Calculated properties

Within rev-vdW-DF2, adsorbed AlCl3 on clean NiAl(110) (coverage 1.08 per nm², intact) is found to have a shortest bond from adsorbate Al to surface Ni of 2.34 Å.